First-principles data

gaseous WOCl4⁺, doublet, cation of: tetrachlorooxotungsten | ωB97X-D3(BJ) | lowest Hirshfeld spin population on one Cl atom: 0.00 | highest Hirshfeld spin population on one Cl atom: 0.50
Ta₂O₅ (amorphous), reaction Ta-O + NH3 → Ta-NH2 + H-O of one molecule with one Ta-O bond, at one 2.07 Å bond picked as typical, with the attacked Ta bonded to 6 O, and the leaving O to 3 Ta at angles of 106° and 106° to the bond | PBE0-D3(BJ) on r2SCAN+rVV10 geometries (remark: the same calculation in r2SCAN+rVV10 missed its lab check on reaction energies; a learned potential made the glass; other bonds change too; the search is unsure in glasses with a metal; the attacked bond doesn't fully break) | reaction energy (from the free gas and the empty glass, negative if favourable): 1.39 eV
a-In₂O₃, O atom (bonded to 4 In at 2.15 to 2.26 Å), defect-free, quenched sample 2 | r2SCAN with semicore states (remark: such values missed their lab check; a learned potential made the glass) | quadrupole coupling C_Q of ¹⁷O: -2.56 MHz
gas-phase dissociative ionization e⁻ + Mo(NtBu)Cl → MoCl⁺ + NtBu + 2 e⁻ | PBE0-D3(BJ)//ωB97X-D3(BJ) (remark: not checked against measurements) | thermochemical threshold energy at 0 K: 12.62 eV
gaseous tBuNHNH2⁺, doublet, cation of: tert-butylhydrazine | ωB97X-D3(BJ) | Hirshfeld spin population on the C atom that bears no H: 0.02 | Hirshfeld spin population on the NH group: 0.50 | Hirshfeld spin population on the NH2 group: 0.42
amorphous InGaZnO4 (cooled at 3 K/ps), O atom (bonded to 2 In and 1 Ga; 3.93 Å from the defect) at interstitial H (charge +1; as a hydroxyl; nearest metals Ga at 2.4 Å, In at 2.6 Å, Zn at 2.7 Å, Zn at 2.7 Å and Ga at 2.9 Å) | HSE06 on r2SCAN geometries (remark: such values missed their lab check; a learned potential made the glass) | quadrupole coupling C_Q of ¹⁷O: 5.56 MHz
amorphous phase of In-Ga-Zn-O with 10:1:1 cation stoichiometry, In atom (bonded to 5 O at 2.08 to 2.29 Å), defect-free, quenched sample 2 | HSE06 on r2SCAN geometries (remark: such values missed their lab check, which had only other elements; a learned potential made the glass) | quadrupole coupling C_Q of ¹¹⁵In: 132 MHz
the gas-phase reaction MoEtCl5 → MoCl5 + Et | PBE0-D3(BJ) | Mo-C distance to the leaving ligand in the reactant: 2.195 Å | total Wiberg-Mayer bond order to the leaving ligand: 0.79 | relaxed force constant of the bond that breaks: 122 N/m | Bader charge on the leaving ligand in the reactant: 0.02 e | electronic dissociation energy to unrelaxed fragments: 149 kJ/mol
V_S+V_S pair on neighbouring sites spanning the layer of free-standing 1T-HfS₂ monolayer | HSE06 (remark: such sites, shapes and spins missed their lab check) | net spin moment (charge +2): 0.0 μB
CH₃C(C)CH₃* → CH₃C(C)CH₂* + H* on the Si-terminated TaSi₂(101̄2) surface | harmonic transition-state theory on RPBE//rev-vdW-DF2 | log10 of the forward rate constant in s⁻¹ (200 °C): 6.3 | log10 of the forward rate constant in s⁻¹ (300 °C): 7.6 | log10 of the forward rate constant in s⁻¹ (400 °C): 8.5
Se-substitutional Cl in freestanding ML 2H-WSe₂ | rev-vdW-DF2 (remark: such values missed their lab check) | transition level above valence band (+1/0): 1.09 eV | transition level below conduction band (+1/0): 0.50 eV | transition level relative to the vacuum level (+1/0): -4.22 eV | transition level above valence band (0/-1): 1.52 eV | transition level below conduction band (0/-1): 0.08 eV | transition level relative to the vacuum level (0/-1): -3.79 eV
4H-SiC in P6₃mc, (F_C–Fᵢ) defect complex, 4H polytype, charge +1, spin 1/2, on the quasi-cubic site of C, about C1 symmetry, nucleus: Si with 1 F at 1.76 Å and 3 C at 1.83 to 1.85 Å, 3.64 Å from the atom with the most spin | r2SCAN on HSE06 geometries (remark: probably depends on the cell's size; the isotropic part lacks core polarization) | isotropic ²⁹Si hyperfine coupling a: -36.8 MHz | axial ²⁹Si hyperfine coupling b (A∥ = a + 2b): -12.7 MHz
Mo(110) slab with a p(2×1) array of O adatoms in threefold-coordinated hollows (½ monolayer), O atom (bonded to H, and to 3 Mo of the surface) of intact adsorbed OH, coverage 0.89 per nm² | r2SCAN on r2SCAN+rVV10 geometries | Bader charge of O (ground state): -1.26 e | Bader charge of O (with the core hole, counting its charge): -0.85 e | adsorbate's gain of Bader electrons with the core hole (which overstates the charge transfer): 0.46
beta-Ga₂O₃, C_O, on the O site with 3 Ga neighbours at a mean 1.87 Å, net spin 1 μB at charge +1 and 0 μB at charge 0 | r2SCAN (remark: one charge is never the lowest (negative U)) | mass-weighted displacement ΔQ between the charge states (+1/0): 2.29 amu^½ Å | largest displacement of an atom between the charge states (+1/0): 0.19 Å
Hf₀.₅Zr₀.₅O₂:Si (Pca2₁, Si on 6.25% of cation sites), (111) film at -1% biaxial strain, one quasi-random Hf15Zr15Si2O64 cell, single domain, axis 1 the long one and 3 along the polarization as counted from fluorite | r2SCAN (remark: not checked against measurements) | piezoelectric constant e33: -2.22 C/m² | piezoelectric constant e31: -2.70 C/m² | piezoelectric constant e32: -1.83 C/m² | piezoelectric constant e15: -0.54 C/m² | piezoelectric constant e24: 0.75 C/m²
amorphous phase of In-Ga-Zn-O with 2:1:1 cation stoichiometry, O atom (bonded to 3 In; 2.27 Å from the defect) at an O vacancy holding two H (charge +2; as one H on metal and a hydroxyl; the missing O was bonded to 4 In; nearest metals In at 2.0 Å, In at 2.3 Å, In at 2.4 Å, In at 2.7 Å and In at 3.6 Å) | HSE06 on r2SCAN geometries (remark: such values missed their lab check; a learned potential made the glass) | quadrupole coupling C_Q of ¹⁷O: 5.12 MHz